1. Y2Pd3ZnSi4 in P-4m2, tetragonal: r2SCAN a-axis lattice constant 4.072 angstrom, lattice parameter c 10.28 angstrom
2. TiV3Mo4Pd4 in I4mm, tetragonal: SevenNet-0 (machine-learned potential) speed of sound (shear waves, polycrystal) 2.142 km s⁻¹, θD^el 292.4 K
3. FeTaNbS6 in P1, triclinic: r²SCAN+D3(BJ) (remark: doubtful) harmonic mean of the directional hole effective masses 2.713 m0
4. La2GeMoO8 in I-4, neutral O vacancy (next to 1 Ge), 24-atom cell, from the pure elements: r²SCAN+rVV10 formation energy 4.41 eV
5. Ca₂SnO₄ in Pbam, Re dopant on a Sn site, substitution level 1/4: r²SCAN+D3(BJ) net μ_spin per cell 3 μB, maximum atom-resolved spin moment 1.735 μB
6. Cs2AgPbBrCl5 in I4, tetragonal: LDA formation energy per atom -1.51 eV atom⁻¹
7. RuO2 in Pa-3, cubic, point defect As_{O}, 1 in 16: WC (remark: doubtful: it includes the strain energy of another functional's geometry) substitution energy 4.86 eV
8. BaNb2O6 in C2/m, monoclinic: TASK (remark: doubtful) harmonic mean of the directional hole effective masses 1.418 m0
9. wurtzite InAs, point defect Au_{In}, 1 in 18: HSE06 (remark: doubtful: it includes the strain energy of another functional's geometry) substitution energy 2.35 eV
10. Sc2BiSbO8 in Cmmm, (010) surface, 3.5 Å film: HSE06 E_vac − E_VBM 7.43 eV
11. IrRh2Co4Ni in I4/mmm, tetragonal: PBEsol DOS within ~0.4 eV of EF 1.420 states/eV per atom, spin polarization P close to the Fermi level -19.06 %, maximum atom-resolved spin moment 1.397 μB, mixing enthalpy with respect to I4/mmm IrRh2Ni5 and I4/mmm IrRh2Co5 -5.495 meV atom⁻¹
12. SrScPt2Zn in I-4m2, tetragonal, point defect O_{i}^0, 25-atom cell, from the pure elements: LDA (remark: doubtful: it includes the strain energy of another functional's geometry) formation energy -3.64 eV
13. Ca2FeRu3Si2P2 in C2, monoclinic: PET-OMat-S (machine-learned potential) average volume per atom 16.2 Å3/atom
14. LaScSe2 (11-20) surface in R-3m, rhombohedral, 4.0 Å film: HSE06 work function φ 2.65 eV
15. SiAs, two-dimensional (2D) nanosheet: HSE06 electron affinity 3.44 eV
16. ScAl2Si in I-4m2, tetragonal, point defect V_{Al}^0 (site 2 of 2), 36-atom cell: HSE06 DOS within ~0.4 eV of EF 0.343 states/eV per atom
17. MgCu2In (110) surface in Fm-3m, cubic, 11.1 Å film: PBEsol specific surface energy 1.00 J/m²
18. RuB in P63/mmc: r2SCAN a-axis lattice constant 2.855 angstrom, lattice parameter c 5.744 angstrom, mass density 9.164 g/cc, ⟨dNN⟩ 2.186 angstrom, shortest interatomic distance 2.186 angstrom
19. CaPt2GaSi in Cmme, orthorhombic, point defect Zn_{Pt} (5-fold site), 1 in 12: HSE12s (remark: doubtful: the cells may differ in a second way, such as a distortion that only some of them made, so their differences needn't come from the stated change) DOS within ~0.4 eV of EF 0.345 states/eV per atom
20. Ti2CrCoPt2Al2 in P-4m2, tetragonal, point defect Cu_{Pt} (site 1 of 2), 1 in 8: r2SCAN (remark: doubtful) DOS within ~0.4 eV of EF 0.462 states/eV per atom, spin polarization P close to the Fermi level 61.74 %, net μ_spin per cell 3.782 μB, maximum atom-resolved spin moment 1.597 μB
21. VGa2Al8 (001) surface in P-1, triclinic, 20.8 Å film: HSE06 computed energy gap 0.00 eV
22. BaAg3Te3 in R-3, rhombohedral, point defect V_{Ag}^0, 28-atom cell, from the pure elements: r2SCAN formation energy 1.12 eV
23. Nb5Si4 in P6_3/mcm, hexagonal, point defect B_{i}^0, 36-atom cell, Nb-rich: HSE06 (remark: doubtful: it includes the strain energy of another functional's geometry) formation energy 2.11 eV
24. Cd2MgZn5Te8 in Cm, monoclinic: SCAN (remark: doubtful: it includes the strain energy of another functional's geometry) formation energy per atom -0.53 eV atom⁻¹